Computed values

- ordered Ta₀.₅Nb₀.₅Co₂ (space group R3̄m), uniaxial strain ∥ [11̄00]: -3%, transverse dimensions constant: PBEsol average distance from each atom to its closest neighbor 2.422 angstrom, smallest first-neighbour distance of tantalum 2.665 angstrom, longest Ta–X distance (X = first-shell neighbor) 2.873 angstrom
- Sr₆N₂BiAs (space group Fm3̄m), using the Sr₆N₂BiSb cell parameters: PBE average distance from each atom to its closest neighbor 2.835 angstrom, average distance from the As site to its 12 nearest neighbors 3.703 angstrom
- BN, 2D form, +1.2% uniaxial strain along the shortest lattice vector: PBE average distance from each atom to its closest neighbor 1.450 angstrom, thickness between the outermost atoms 0.000 angstrom, smallest first-neighbour distance of boron 1.450 angstrom, longest B–X distance (X = first-shell neighbor) 1.460 angstrom, resulting in-plane strain in the transverse direction -0.263 %
- cubic antiperovskite SnCa₃O, using the Ca₃PbO cell parameters: r2SCAN average distance from each atom to its closest neighbor 2.624 angstrom, average distance from the Sn site to its 12 nearest neighbors 3.427 angstrom
- HgMn (space group Pm3̄m), using the MnPd cell parameters: LDA average distance from each atom to its closest neighbor 2.600 angstrom, average distance from the Hg site to its 8 nearest neighbors 2.600 angstrom
- VTi₂WO₈ (space group C2/m), ε_biax = +1% in the (010) plane, all other strains zero: PBE average distance from each atom to its closest neighbor 1.965 angstrom, smallest first-neighbour distance of oxygen 1.942 angstrom, longest O–X distance (X = first-shell neighbor) 2.051 angstrom
- Fe2AsI, sheet, -0.5% uniaxial strain in its plane, at right angles to a shortest lattice vector: PBE average distance from each atom to its closest neighbor 2.512 angstrom, thickness between the outermost atoms 3.678 angstrom, smallest first-neighbour distance of iodine 2.754 angstrom, longest I–X distance (X = first-shell neighbor) 2.754 angstrom, resulting in-plane strain in the transverse direction 0.252 %
- β-Si3N4 (space group P63/m), -3% uniaxial strain along [1-100], other dimensions held: PBE average distance from each atom to its closest neighbor 1.725 angstrom, smallest first-neighbour distance of nitrogen 1.718 angstrom, longest N–X distance (X = first-shell neighbor) 1.739 angstrom
- zinc-blende CdS (space group F4̄3m), shear strain of +1.5% between the [001] and [110] directions: PBEsol average distance from each atom to its closest neighbor 2.525 angstrom, smallest first-neighbour distance of sulfur 2.525 angstrom, longest S–X distance (X = first-shell neighbor) 2.528 angstrom
- SnZrBa₂O₆ (space group P4/mmm), ε_biax = +2.4% in the (001) plane, all other strains zero: PBEsol average distance from each atom to its closest neighbor 2.265 angstrom, smallest first-neighbour distance of tin 2.047 angstrom, longest Sn–X distance (X = first-shell neighbor) 2.133 angstrom
- MnFePtNi9 (space group P4mm), +3% shear strain between [001] and [110]: PBEsol average distance from each atom to its closest neighbor 2.450 angstrom, smallest first-neighbour distance of manganese 2.454 angstrom, longest Mn–X distance (X = first-shell neighbor) 2.521 angstrom
- TiSiO4 (space group P2), +1.5% shear strain between [100] and [001]: PBEsol average distance from each atom to its closest neighbor 1.676 angstrom, smallest first-neighbour distance of oxygen 1.625 angstrom, longest O–X distance (X = first-shell neighbor) 1.816 angstrom